Calculated properties

Task: estimate the r²SCAN result for the Σ85 (13 1 0)[001] symmetric tilt grain boundary in bcc Mo (remark: not checked against measurements).
Answer: work of cleaving the perfect crystal on the boundary's planes 7.03 J/m²

Task: estimate the rev-vdW-DF2//r²SCAN+rVV10 result for the removal of one surface atom as CCl2(g) on Cl/diamond(100), coverage 7.9 Cl nm⁻², adsorbed on the clean 2×1 reconstruction with symmetric dimers (1.01 nm² cell) (remark: not checked against measurements; an upper bound; its electronic state is in doubt; r2SCAN+rVV10's magnetism here may be an artefact).
Answer: removal energy (at the easiest site found, with any ligands taken from the surface) 8.42 eV

Task: estimate the HSE06 ΔSCF on r²SCAN+rVV10 geometries result for a Hf atom (bonded to 3 N and 5 C, and to Ge of the surface) of intact adsorbed HfCp(NMe2)3 on clean Ge(100)-p(2×2) surface with asymmetric dimers (coverage 0.78 per nm²) (remark: its lab check passed, but had no case like this; partly dissociated, with a bond stretched by over 18%; its calibration, in a metal, may not carry over; less sure, as electrons probably drifted into a level that the hole pulls down; less sure for a transition metal in a compound).
Answer: core-level Hf 4f7/2 binding energy (from the vacuum level of the adsorbate-free surface, calibrated to one measured line) 21.23 eV

Q: What does RPBE-D3//r²SCAN+rVV10 give for SiF4 on Si0.5Ge0.5(100) with Si–OH and Ge–H on every dimer, arranged on alternate sides of the row (coverage 0.82 per nm², intact) (remark: not checked against measurements; one random arrangement of the alloy)?
A: The adsorption energy (negative if bound) is -0.26 eV.

Task: estimate the r²SCAN result for an O atom (bonded to 4 In at 2.13 to 2.37 Å) in In2O3 with an amorphous structure (defect-free, quenched sample 6) (remark: such values missed their lab check; a learned potential made the glass).
Answer: quadrupole coupling C_Q of ¹⁷O -2.32 MHz and field-gradient asymmetry η 0.76

Q: What does r²SCAN+rVV10 give for Si2Cl6 on clean GaN(10-10) (coverage 1.01 per nm², intact) (remark: partly dissociated, with a bond stretched by over 18%; at best metastable, as a reacted form is lower in r2SCAN+rVV10)?
A: The deformation energy of the surface is 1.07 eV, the deformation energy of the adsorbate is 3.98 eV, the interaction energy of the deformed adsorbate and surface is -7.48 eV and the nonlocal dispersion term of the adsorption energy is -0.79 eV.

Q: What does RPBE//rev-vdW-DF2 give for Ru(Me-amd)2(CO)2 adsorbed on Ru(10-15) precovered with 5.9 NH per nm² (1.69 nm² cell, Me-amd: N,N'-dimethylacetamidinate) (remark: the same calculation in rev-vdW-DF2 missed its lab check on clean surfaces; the layer rearranges into a higher form than its reference, and a lower one may exist; the search may have missed a lower arrangement of the layer)?
A: The adsorption energy (negative if bound) is 1.30 eV.

Task: estimate the transition-state theory with Eckart tunneling on ωB97M-V//ωB97X-D3(BJ) result for the vapor-phase conversion of Ta(CH3O)5 and AlCl3 into Ta(CH3O)4Cl and Al(CH3O)Cl2 by exchange of ligands (remark: not checked against measurements; in ωB97M-V at 300 °C it's limited by collisions, so only an upper bound; overstated, as the saddle lies below the reactants; the pair may be trapped as a complex).
Answer: log10 of the reaction probability per collision (100 °C, high-pressure limit) 0.0, log10 of the reaction probability per collision (200 °C, high-pressure limit) 0.0, log10 of the reaction probability per collision (300 °C, high-pressure limit) 0.0 and log10 of the reaction probability per collision (400 °C, high-pressure limit) 0.0

Q: What does r²SCAN give for tantalum-doped c-SrTiO3 (Pm-3m) (Ta on 12.5% of Ti sites, 2.1×10²¹ Ta atoms per cm³) (periodic array of neutral dopants, at the undoped r2SCAN lattice, no spin-orbit coupling) (remark: not checked against measurements; forms that distort the whole host were lower)?
A: The number of free electrons per dopant is 1.

Task: estimate the PBEsol on rescaled r²SCAN geometries result for a free-standing 1.58 nm diameter [100] nanowire of Al3Ti (I4/mmm) (D022 structure, 48 atoms per repeat, as Al36Ti12, 300 K, current along the wire) (remark: not checked against measurements; functionals differ widely on its moments).
Answer: ballistic conductance 9.40 G₀, ballistic conductance per cross-sectional area 0.372 ×10¹⁵ S/m², ratio to the bulk's ballistic conductance per area 0.677, ratio to the bulk's conductivity (at the same constant relaxation time) 0.294 and share of the ballistic conductance in the majority spin channel 52 %

Task: estimate the r²SCAN+rVV10 result for a tin-for-tellurium substitution (Sn_Te) in cubic Mg3CdTe4 (P-43m) (an ordered alloy) (remark: the spin is unsure).
Answer: local moment on the Sn atom (charge -1, in its PAW sphere) 0.29 μB

Task: estimate the r²SCAN+rVV10 result for the reaction Ga(THF)2* + 3 F* → Ga vacancy + GaF3(THF)2(g) at a top Ga atom (originally bonded to 3 F and 2 O) on F-terminated β-Ga2O3(010) (11.6 F/nm²) (1.37 nm² cell) (remark: not checked against measurements; a state may be metastable; the surface is metastable, as it has a lower form).
Answer: desorption energy of the etch product 4.62 eV

Q: What does harmonic transition-state theory on optB88-vdW//rev-vdW-DF2 give for the reaction Rh(EtCp)* + O* → Rh(cyclo[C(CHCH3)CHCHCHCH])* + OH* on Rh(100) (remark: the same calculation in rev-vdW-DF2 missed its lab check on barriers; the barrier may be too low, as DFT didn't follow the whole path)?
A: The log10 of the forward rate constant in s⁻¹ (200 °C, per site at unit coverages) is 3.8, the log10 of the forward rate constant in s⁻¹ (300 °C, per site at unit coverages) is 5.4 and the log10 of the forward rate constant in s⁻¹ (400 °C, per site at unit coverages) is 6.5.

Task: estimate the PBE0-D3(BJ)/SMD//B3LYP-D4 result for the transformation of HBr plus Cd(OH)(SH)(H2O)2 into H2S plus CdBr(OH)(H2O)2 under aqueous conditions (undissociated molecules at 1 mol/L in pure water, no explicit solvent) (remark: checked against only a few measurements).
Answer: Gibbs energy of reaction at 25 °C -62.7 kJ/mol

Task: estimate the LDA result for antipolar orthorhombic Hf0.5Zr0.5O2 (space group Pbca) in which yttrium substitutes for 6.25% of the cations and hydrogen for 3.12% of the anions (stress-free, one quasi-random Hf15Zr15Y2O62H2 cell) (remark: not checked against measurements).
Answer: shortest edge of the pseudocubic cell 4.981 Å, middle edge of the pseudocubic cell 5.035 Å and longest edge of the pseudocubic cell 5.201 Å

Task: estimate the r²SCAN+rVV10//rev-vdW-DF2 result for cleavage of Si3H8* into SiH3SiH2SiH2* + H* on a CoSi2(111) slab terminated by Si and pre-covered by 6.3 CH2CHCH2 per nm² (1.12 nm² cell) (remark: the same calculation in rev-vdW-DF2 missed its lab check on clean surfaces' barriers; the barrier may be too high, as the path starts above the reactants' lowest state; the surface itself rearranges; the layer rearranges into a higher form than its reference, and a lower one may exist; the search may have missed a lower arrangement of the layer; a lower path may have been missed; only an estimate, as no saddle converged).
Answer: energy of the transition state relative to the gas-phase reactant 1.14 eV